Computed values

W5Mo3 intermetallic (P2, #3)
functional: SevenNet-0 (machine-learned potential)
mean atomic volume: 16.2 Å³ per atom

KSbO2 (R-3m, #166)
functional: HSE06@PBE
calculated minimum direct energy gap: 2.512 eV

Y2LuScO6 (yttrium lutetium scandium oxide) (P-6m2, #187)
functional: SevenNet-l3i5 (machine-learned potential)
lowest zone-centre optic mode frequency (negative when imaginary): 71.35 cm^-1

cubic SrHfO3
functional: MACE-MPA-0 (machine-learned potential)
Hill shear modulus: 98.94 GPa
modulus of elasticity (Hill average): 247.1 GPa
C11: 333.0 GPa
C12: 79.19 GPa
C44: 83.70 GPa
isotropic Poisson ratio (VRH): 0.249
expt.: SrHfO3 (orthorhombic perovskite, Pnma): shear modulus = 87.9 GPa (ceramic, 298 K, 91% dense, ultrasonic pulse-echo), Young's modulus = 220 GPa (ceramic, 298 K, 91% dense, ultrasonic pulse-echo)